| Formula | System | Theory | Remark | Result |
|---|---|---|---|---|
| β-Si₃N₄ | Oᵢ–Hᵢ complex, spin-polarized, total moment 1 μB at charge state 0 and 0 μB at charge state -1, not the lowest-energy structure but a metastable one at charge state -1 | r2SCAN | one charge is never the lowest (negative U) | generalized coordinate change ΔQ, charge states 0/-1 2.12 amu^½ Å; largest atomic displacement between the 0 and -1 charge states 0.29 Å |
| monoclinic HfO₂ | Hᵢ–Al_Hf complex, spin-polarized, total moment 1 μB at charge state -1 and 0 μB at charge state -2, not the lowest-energy structure but a metastable one at charge state -1 | DD-r²SCAN | one charge is never the lowest (negative U); it has rearranged away from the named sites | generalized coordinate change ΔQ, charge states -1/-2 3.71 amu^½ Å; largest atomic displacement between the -1 and -2 charge states 0.69 Å |